compound & symmetry & theory & calculated offset of the absorption onset above the band gap [eV] & energy at which direct absorption first reaches 10 per micrometre [eV] & direct absorption coefficient at 589 nm [per μm] & η$_{max}$ of an ideal 0.5 μm thick solar cell (direct transitions only) [%] \\
\hline
sodium copper plutonium sulfide NaCuPuS$_3$ & Cmcm, #63 & r2SCAN shifted to the HSE06 gap & 0.36 & 1.68 & 34 & 22.5 \\